Crystal  Space group  Method  Remark  ΔE_mix vs. I4/mmm Fe4CoPd2Ni and I4/mmm Mn4CoPd2Ni [meV atom⁻¹]
MnFe3CoPd2Ni  C2/m  BEEF-vdW  doubtful: it includes the strain energy of another functional's geometry  42.28